First-principles data

According to r2SCAN+rVV10, the reaction Si-O + H2 → Si-H + H-O of one molecule with one Si-O bond in a-La2Si2O7 (product end of the path, representative 1.63 Å Si–O bond, Si with 4 O, departing O with 1 Si and 2 La at 103° and 134° to the bond) (remark: a learned potential made the glass; other bonds change too) has a distance from the attacked Si to the leaving O of 3.00 Å, a distance from the attacked Si to the molecule's attacking H of 1.48 Å, a distance from the molecule's attacking H to the transferred H of 2.13 Å and a distance from the leaving O to the transferred H of 0.98 Å.